First-principles data

monoclinic HfO2, calcium atom occupying a hafnium lattice site paired with a tungsten atom occupying a hafnium lattice site, defect charge of 0 | r2SCAN | net Bader charge of one oxygen atom located 3.2 Å from the centre of the defect -1.35 e | net Bader charge of one oxygen atom located 3.3 Å from the centre of the defect -1.28 e | net Bader charge of one oxygen atom located 3.5 Å from the centre of the defect -1.34 e | net Bader charge of one oxygen atom located 3.7 Å from the centre of the defect -1.29 e | net Bader charge of one oxygen atom located 4.0 Å from the centre of the defect -1.35 e | net Bader charge of one hafnium atom located 4.4 Å from the centre of the defect 2.65 e